First-principles data

crystal & space group & system & experiment & method & calculated band gap [eV] \\
\hline
zinc titanium oxide (ZnTiO3) & R3c & with the lattice vectors of ZnSnO3 & unstrained ZnTiO3 (R-3): band gap 3.1 eV & HSE06 hybrid DFT & 4.7 \\